Calculated properties

## intermediate of the gas-phase ligand exchange Co(Me-amd)2 + AlCl3 → Co(Me-amd)Cl + Al(Me-amd)Cl2, quartet, with both the old and the new bonds; Me-amd: N,N'-dimethylacetamidinate
ωB97X-D3(BJ) results
Co-N distance (bond that the reaction breaks): 2.02 Å
Co-N Mayer bond order (bond that the reaction breaks): 0.55
Al-Cl distance (bond that the reaction breaks): 2.17 Å
Al-Cl Mayer bond order (bond that the reaction breaks): 0.91
Co-Cl distance (bond that the reaction forms): 2.52 Å
Co-Cl Mayer bond order (bond that the reaction forms): 0.33

## 3C-silicon carbide (space group F-43m), point defect Sc<sub>Si</sub>, net magnetization 1 μB (q = 0), 0 μB (q = -1)
r2SCAN + one-dimensional multiphonon theory with HSE06 coupling results
remark: from an extrapolated curve; near or past the s-wave limit, so it only shows fast capture; such values missed their lab check badly, and real capture can be far faster
direct multiphonon capture cross-section at 300 K (hole capture at charge -1): 1.4e-13 cm²

## intact Si–O bond near the interface between Si<sub>4</sub>O<sub>5</sub>N<sub>2</sub> and Si(001), 1.4 Å into the amorphous Si4O5N2 from interface 1, total charge 0, reaction: among the atoms of Si-O + H2O, a step that breaks O-H and forms Si-O and O-H
r2SCAN+rVV10 + transition-state theory with a kT/h prefactor results
remark: one path at one site in one model; a more direct path may be much lower; not checked against measurements
log10 of the zero-point-corrected forward rate per second (at 125 °C): -10.0
log10 of the zero-point-corrected forward rate per second (at 400 °C): -0.4
log10 of the zero-point-corrected reverse rate per second (at 125 °C): 1.3
log10 of the zero-point-corrected reverse rate per second (at 400 °C): 6.3

## self-trapped holes (a peroxide at charge +2) in amorphous In-Ga oxide (In:Ga = 1:5), within a few Å of a VBM O site, initial bond lengths: O–Ga 1.85 and 1.90 Å, O–In 2.23 Å
HISS results
remark: a learned potential made the glass; not checked against measurements, and a related check on crystals missed; a single hole may be bound too weakly; one site in one model
effective correlation energy U: -0.84 eV

## amorphous phase of In-Ga-Zn-O with 1:4:1 cation stoichiometry, Ga atom (bonded to 4 O; to 5 O without the defect; 3.10 Å from the defect) at interstitial H (charge -1; as a hydroxyl; nearest metals Ga at 2.4 Å, Ga at 2.7 Å, In at 2.8 Å, In at 3.0 Å and Ga at 3.1 Å)
r2SCAN meta-GGA results
remark: not checked against measurements; a learned potential made the glass; metals trap two of the electrons, and in HSE06 such forms are almost never as stable as charge +1; without the cell's charged background, about 0.2 eV higher per unit of positive charge; with the core hole its sign may differ
initial-state Ga 1s binding-energy shift (relative to its element's mean in the defect-free film): -0.30 eV
initial-state Ga 1s binding-energy shift (relative to the same atom without the defect): 0.04 eV

## (NH<sub>2</sub> + H)/AlN(10-10) at a coverage of one NH<sub>2</sub> on each surface Al and one H on each surface N, reaction N-AlH2(NEtMe2)* + NH3 → N-AlH(NH2)(NEtMe2)* + H2 (co-reactant's ligand exchange; following N-H* + AlH3(NEtMe2) → N-AlH2(NEtMe2)* + H2; the grafted Al is bonded to one N and two NH2 of the surface), computational cell spanning 0.93 nm^2
r2SCAN+rVV10 results
remark: a ligand had already left the adsorbed group, unlike in the equation; the reference surface relaxed to a lower form; the starting fragment isn't quite the equation's
change in the cell's outward dipole (after the step, with any gaseous product gone, from the surface before the step): 0.10 e Å

## tetragonal SrTiO3 (space group I4/mcm), Os on Ti's site, net spin 0 μB at charge +4 and 1 μB at charge +3
HISS results
remark: an unsure charge correction; depends on the cell's size; may include a distortion of the host itself; such values missed their lab check
vertical emission energy if radiative (electron capture at charge +4): 2.40 eV
vertical photoionization energy (hole release from charge +4): 1.65 eV

## InGaZnO<sub>4</sub> in a low-density amorphous state at 5.53 g/cm³, Ga atom (bonded to 4 O; 3.04 Å from the defect) at an O vacancy with one H 3.2 Å away (charge -1; as H on metal; the missing O was bonded to 3 In and 1 Ga; the metals nearest to the vacant site are Zn at 1.4 Å, In at 1.8 Å, In at 2.3 Å, Ga at 3.0 Å and Ga at 3.5 Å)
r2SCAN meta-GGA results
remark: such values missed their lab check; a learned potential made the glass; metals trap two of the electrons, and in HSE06 such forms are almost never as stable as charge +1; includes a lasting rearrangement of the glass
quadrupole coupling C_Q of ⁷¹Ga: -7.1 MHz
field-gradient asymmetry η: 0.52

## cubic Zn<sub>4</sub>SeS<sub>3</sub> (space group P-43m), point defect Ge<sub>S</sub>, chemically ordered alloy, elemental reservoirs (Δμ<sub>i</sub> = 0 for all species)
HSE06 hybrid DFT results
remark: not checked against measurements
formation energy with Fermi level in mid gap: 4.43 eV
most stable charge with Fermi level in mid gap: 0.00 e
formation energy with Fermi level at valence band top (charge +4): 1.83 eV
formation energy with Fermi level at valence band top (charge +1): 3.54 eV
formation energy with Fermi level at valence band top (charge 0): 4.43 eV
formation energy with Fermi level at valence band top (charge -1): 6.31 eV

## α-Al2O3 (space group R-3c), Re on Al's site, net spin 2 μB at charge +2 and 3 μB at charge +1
HISS results
remark: such values missed their lab check
relaxation energy (charge +2, from the geometry of charge +1): 1.18 eV
Huang Rhys factor (charge +2, from the geometry of charge +1): 14
effective phonon energy (charge +2, along the +2/+1 configuration coordinate): 78 meV
relaxation energy (charge +1, from the geometry of charge +2): 1.29 eV
Huang Rhys factor (charge +1, from the geometry of charge +2): 15
effective phonon energy (charge +1, along the +2/+1 configuration coordinate): 79 meV

## NO adsorbed on Ir(111) precovered with 7.8 Cl per nm², 1.03 nm² cell
optB88-vdW//rev-vdW-DF2 results
remark: the same calculation in rev-vdW-DF2 missed its lab check on clean surfaces; the layer rearranges into a higher form than its reference, and a lower one may exist; the search may have missed a lower arrangement of the layer
adsorption energy (negative if bound): -1.91 eV
change in adsorption energy from the clean surface (positive if weaker): 0.23 eV

## the reaction Ru(C6H6)(chd)* → Ru(C6H6)* + chd* on Ru(0001) precovered with 7.5 CO per nm², 1.59 nm² cell, chd: 1,3-cyclohexadiene
r2SCAN+rVV10//rev-vdW-DF2 results
remark: the same calculation in rev-vdW-DF2 missed its lab check on clean surfaces' barriers; the barrier may be too high, as the path starts above the reactants' lowest state; the path may rise further; only an estimate, as no saddle converged
activation barrier from the adsorbed reactant: 2.24 eV

## amorphous phase of In-Ga-Zn-O with 2:3:1 cation stoichiometry, O atom (bonded to 1 In and 2 Ga; 3.08 Å from the defect) at an O vacancy holding two H (charge 0; as two H on metals; the missing O was bonded to 1 In and 2 Ga; nearest metals In at 1.9 Å, Ga at 2.0 Å, Ga at 2.5 Å, Ga at 3.2 Å and Ga at 3.6 Å)
HSE06 on r2SCAN geometries results
remark: such values missed their lab check; a learned potential made the glass; includes a lasting rearrangement of the glass
quadrupole coupling C_Q of ¹⁷O: 4.59 MHz

## bare Ni(111), ordered monolayer of the amine C18H39N (R-NH2 → RNH2*, R = octadecyl), 5.5 molecules per nm², 2 per cell
optB88-vdW on rev-vdW-DF2 geometries results
remark: not checked against measurements; noisy by about 0.05 eV
work function of the uncoated surface: 5.39 eV

## F⁻ attack with NH<sub>4</sub>⁺ on the Ge-Ge bond of Ge(OH)<sub>3</sub>-GeH<sub>3</sub> in aqueous solution (germanium cluster model), explicit solvation by 3 extra waters, 1 molar etchant in preassociated form, associative channel
ωB97M-V/SMD//B3LYP-D4 results
remark: this method missed its lab check
electronic energy of the product complex relative to the separated reactants: -10.3 kJ/mol

## cubic C (carbon) (space group Fd-3m), (O<sub>C</sub> + Be<sub>C</sub>) complex, net magnetization 0 μB (q = 0), 1 μB (q = -1)
HISS results
mass-weighted displacement ΔQ between the charge states (0/-1): 1.59 amu^½ Å
largest displacement of an atom between the charge states (0/-1): 0.29 Å

## α-quartz silicon dioxide, (S<sub>O</sub> + Ga<sub>Si</sub>) complex, charge +2, spin 1/2, about C1 symmetry, nucleus: O with 2 Si at 1.62 Å, 2.86 Å from the atom with the most spin
DD-PBE0 on HSE06 geometries results
isotropic ¹⁷O hyperfine coupling a: -14.6 MHz
axial ¹⁷O hyperfine coupling b (A∥ = a + 2b): -3.92 MHz
quadrupole coupling eQVzz/h of ¹⁷O: -5.49 MHz
net spin on the atom (in its Voronoi cell): 0.027 electrons

## alpha-germanium, point defect Au<sub>Ge</sub>, at the measured lattice, charge -2, spin 1/2, about Cs symmetry, nucleus: Ge with 4 Ge at 2.45 to 2.46 Å, 4.05 Å from the atom with the most spin, mean of 2 alike
HSE06 hybrid DFT results
remark: sensitive to the k-mesh; the isotropic part lacks core polarization
principal ⁷³Ge hyperfine value (smallest in size): -8.99 MHz
principal ⁷³Ge hyperfine value (middle in size): -9.24 MHz
principal ⁷³Ge hyperfine value (largest in size): -14.8 MHz

## amorphous In-Ga-Zn oxide (In:Ga:Zn = 2:1:2), Ga atom (bonded to 4 O; to 5 O without the defect; 2.03 Å from the defect) at an O vacancy (charge +2; the missing O was bonded to 2 In and 1 Ga; nearest metals Ga at 2.0 Å, In at 2.2 Å, In at 2.5 Å, Ga at 3.3 Å and Zn at 3.6 Å)
LAK on r2SCAN geometries results
remark: such values missed their lab check; a learned potential made the glass; includes a lasting rearrangement of the glass
quadrupole coupling C_Q of ⁷¹Ga: 18.9 MHz

## HfZrO<sub>4</sub> (HZO) (space group Pc), (Sr<sub>Hf</sub> + Mg<sub>Hf</sub>) complex, polar orthorhombic phase, Hf and Zr in alternate (001) planes, charge -1, spin 1/2, about C1 symmetry, nucleus: Mg with 7 O at 1.92 to 2.31 Å, part of the defect, 2.13 Å from the atom with the most spin
HSE06 hybrid DFT results
remark: this charge is never the stable one
quadrupole coupling eQVzz/h of ²⁵Mg: -9.55 MHz
field-gradient asymmetry η: 0.78
net spin on the atom (in its Voronoi cell): -0.004 electrons
net s spin on the atom (in its PAW sphere): -0.001 electrons
net p spin on the atom (in its PAW sphere): -0.001 electrons

## monoclinic zirconium dioxide, point defect Ti<sub>Zr</sub>, net magnetization 1 μB (q = -1), 2 μB (q = -2)
HISS + one-dimensional multiphonon theory with HSE06 coupling results
remark: such values missed their lab check badly, and real capture can be far faster
direct multiphonon capture cross-section at 300 K (electron capture at charge -1): 3.4e-17 cm²

## amorphous phase of In-Ga-Zn-O with 4:2:3 cation stoichiometry, hydroxyl's H at interstitial H (charge +1)
HSE06 on r2SCAN geometries results
remark: such values missed their lab check, which had only other elements; a learned potential made the glass; some sites aren't minima in HSE06; some sites include a lasting rearrangement of the glass
size of the quadrupole coupling C_Q of ²H (mean over 24 sites): 0.230 MHz
size of the quadrupole coupling C_Q of ²H (lowest of 24 sites): 0.135 MHz
size of the quadrupole coupling C_Q of ²H (highest of 24 sites): 0.301 MHz
scatter (1σ) of the size of the quadrupole coupling C_Q of ²H (over 24 sites): 0.049 MHz
size of the quadrupole coupling C_Q of ²H (mean over the 4 sites where its O is bonded to 3 In): 0.256 MHz

## the first transition state in the aqueous cleavage of the Hf-O bond of Hf(OH)3-OAl(OH)2(H2O) (a cluster model of doped or mixed HfO2) by HF with H3O⁺, 3 further explicit waters, etchant at 1 mol/L, its parts already together, a path on which the metal first binds the new group; at this point: Hf-F forms
ωB97M-V/SMD//B3LYP-D4 results
Hf-O Wiberg bond order (bond to the leaving group): 0.45

## amorphous phase of In-Ga-Zn-O with 2:1:3 cation stoichiometry, O atom (bonded to 3 In; 3.60 Å from the defect) at an O vacancy holding two H (charge +2; as one H on metal and a hydroxyl; the missing O was bonded to 1 Ga and 3 Zn; nearest metals Zn at 1.9 Å, Zn at 2.0 Å, Zn at 2.3 Å, Ga at 3.1 Å and Zn at 3.4 Å)
r2SCAN meta-GGA results
remark: not checked against measurements; a learned potential made the glass; without the cell's charged background, about 0.2 eV higher per unit of positive charge; with the core hole its sign may differ
initial-state O 1s binding-energy shift (relative to its element's mean in the defect-free film): -0.06 eV
initial-state O 1s binding-energy shift (relative to the same atom without the defect): 0.33 eV